DFT results

GGA-PBEsol run on Bi4Au3AgO8 (space group R-3m) finished: elastic stiffness coefficient c13 = 97.56 GPa, elastic stiffness coefficient c33 = 203.3 GPa, elastic stiffness coefficient c44 = 6.62 GPa, isotropic Poisson ratio (VRH) = 0.423, polycrystalline longitudinal elastic wave velocity vl = 3.638 km s⁻¹, transverse wave speed cT in a polycrystalline solid = 1.329 km s⁻¹
HSE run on W2GaC (space group R3m) finished: elastic stiffness coefficient c13 = 196.7 GPa, elastic stiffness coefficient c33 = 387.0 GPa, elastic stiffness coefficient c44 = 141.3 GPa, isotropic Poisson ratio (VRH) = 0.286, polycrystalline longitudinal elastic wave velocity vl = 5.187 km s⁻¹, transverse wave speed cT in a polycrystalline solid = 2.841 km s⁻¹
r²SCAN run on Ni3Pt4Ir (space group I4/mmm) finished: elastic stiffness coefficient c13 = 196.6 GPa, elastic stiffness coefficient c33 = 349.8 GPa, elastic stiffness coefficient c44 = 136.7 GPa, maximum local spin moment = 0.929 μB, isotropic Poisson ratio (VRH) = 0.312, polycrystalline longitudinal elastic wave velocity vl = 4.756 km s⁻¹
DFT-LDA run on GaInB2N4 (space group P3m1) finished: elastic stiffness coefficient c13 = 118.1 GPa, elastic stiffness coefficient c33 = 672.8 GPa, elastic stiffness coefficient c44 = 78.51 GPa, isotropic Poisson ratio (VRH) = 0.344, hardness (Vickers, empirical estimate) = 12.05 GPa, polycrystalline longitudinal elastic wave velocity vl = 7.515 km s⁻¹
r²SCAN run on Mg2STe (space group I-42d) finished: elastic stiffness coefficient c13 = 41.67 GPa, elastic stiffness coefficient c33 = 60.72 GPa, elastic stiffness coefficient c44 = 25.77 GPa, isotropic Poisson ratio (VRH) = 0.340, polycrystalline longitudinal elastic wave velocity vl = 4.760 km s⁻¹, transverse wave speed cT in a polycrystalline solid = 2.344 km s⁻¹
HSE run on SnRb2Br2I2 (space group I4/mmm), same cell size and shape as Rb2GeBr2I2 finished: elastic stiffness coefficient c13 = 9.12 GPa, elastic stiffness coefficient c33 = 33.26 GPa, elastic stiffness coefficient c44 = 1.98 GPa, isotropic Poisson ratio (VRH) = 0.361
r²SCAN run on Bi2CN2O2 (space group P-3m1) finished: elastic stiffness coefficient c13 = 88.92 GPa, elastic stiffness coefficient c33 = 173.9 GPa, elastic stiffness coefficient c44 = 16.36 GPa, isotropic Poisson ratio (VRH) = 0.390, polycrystalline longitudinal elastic wave velocity vl = 4.330 km s⁻¹, transverse wave speed cT in a polycrystalline solid = 1.841 km s⁻¹
GGA-PBEsol run on Mn2FePt2CoAl2 (space group P-4m2) finished: elastic stiffness coefficient c13 = 186.0 GPa, elastic stiffness coefficient c33 = 255.7 GPa, elastic stiffness coefficient c44 = 129.2 GPa, maximum local spin moment = 3.173 μB, isotropic Poisson ratio (VRH) = 0.336, polycrystalline longitudinal elastic wave velocity vl = 5.348 km s⁻¹
r²SCAN run on SnCdPb2Te4 (space group R-3m) finished: elastic stiffness coefficient c13 = 34.18 GPa, elastic stiffness coefficient c33 = 66.23 GPa, elastic stiffness coefficient c44 = 20.28 GPa, isotropic Poisson ratio (VRH) = 0.321, polycrystalline longitudinal elastic wave velocity vl = 3.072 km s⁻¹, transverse wave speed cT in a polycrystalline solid = 1.577 km s⁻¹
GGA-PBEsol run on Ce2MnIr4As3 (space group P-4m2) (remark: not the ground state) finished: elastic stiffness coefficient c13 = 143.8 GPa, elastic stiffness coefficient c33 = 258.3 GPa, elastic stiffness coefficient c44 = 77.03 GPa, maximum local spin moment = 2.493 μB, isotropic Poisson ratio (VRH) = 0.326, polycrystalline longitudinal elastic wave velocity vl = 4.651 km s⁻¹
GGA-PBEsol run on Al2CuNi (space group P4/mmm) finished: elastic stiffness coefficient c13 = 130.8 GPa, elastic stiffness coefficient c33 = 183.0 GPa, elastic stiffness coefficient c44 = 117.5 GPa, isotropic Poisson ratio (VRH) = 0.299, polycrystalline longitudinal elastic wave velocity vl = 6.416 km s⁻¹, transverse wave speed cT in a polycrystalline solid = 3.436 km s⁻¹
GGA-PBEsol run on YBO3 (space group R-3c) finished: elastic stiffness coefficient c13 = 107.4 GPa, elastic stiffness coefficient c33 = 160.7 GPa, elastic stiffness coefficient c44 = 60.85 GPa, 50th-percentile optical transition energy = 10.14 eV, isotropic Poisson ratio (VRH) = 0.327, polycrystalline longitudinal elastic wave velocity vl = 7.290 km s⁻¹
r²SCAN run on NiScO3 (space group R3c) finished: elastic stiffness coefficient c13 = 130.6 GPa, elastic stiffness coefficient c33 = 209.4 GPa, elastic stiffness coefficient c44 = 81.71 GPa, maximum local spin moment = 0.950 μB, isotropic Poisson ratio (VRH) = 0.329, polycrystalline longitudinal elastic wave velocity vl = 7.505 km s⁻¹
r²SCAN run on Ni3Pt (space group I4/mmm) finished: elastic stiffness coefficient c13 = 179.3 GPa, elastic stiffness coefficient c33 = 322.2 GPa, elastic stiffness coefficient c44 = 118.3 GPa, maximum local spin moment = 0.861 μB, isotropic Poisson ratio (VRH) = 0.317, polycrystalline longitudinal elastic wave velocity vl = 5.202 km s⁻¹
GGA-PBEsol run on MnMgSi (space group P4/nmm) finished: elastic stiffness coefficient c13 = 57.26 GPa, elastic stiffness coefficient c33 = 179.1 GPa, elastic stiffness coefficient c44 = 50.64 GPa, maximum local spin moment = 1.790 μB, isotropic Poisson ratio (VRH) = 0.265, polycrystalline longitudinal elastic wave velocity vl = 6.718 km s⁻¹
HISS run on WC-type VC finished: elastic stiffness coefficient c13 = 116.4 GPa, elastic stiffness coefficient c33 = 847.4 GPa, elastic stiffness coefficient c44 = 134.4 GPa, maximum local spin moment = 0.897 μB, isotropic Poisson ratio (VRH) = 0.242, polycrystalline longitudinal elastic wave velocity vl = 9.880 km s⁻¹ [measured: VC (Fm-3m): Poisson's ratio 0.22 (298 K)]